- Si$_{6}$Ti$_{2}$W (C222): DFT-r2SCAN formation enthalpy -0.5 eV per atom
- InNbO$_{3}$ (P4mm): r2SCAN+rVV10 formation enthalpy -2.2 eV per atom
- I$_{18}$Pb$_{8}$Tb$_{18}$Zn (P$\bar{3}$m1): r2SCAN+rVV10 formation enthalpy -1.2 eV per atom
- Ir$_{4}$Mn (I4/m): DFT-r2SCAN formation enthalpy -0.2 eV per atom